Task: estimate the r²SCAN result for Nb2PtAl3 [P63/mmc] (remark: metallic, and in good metals electrons carry most of the heat).
Answer: electronic contribution to the thermal conductivity at 300 K (Wiedemann–Franz law) 43 W/mK, Pugh ratio (K/G) 1.58, P-wave velocity V_P 6.35 km/s, v_t 3.72 km/s, v_m 4.12 km/s, θ_D 491 K and κ_L,min 1.2 W/mK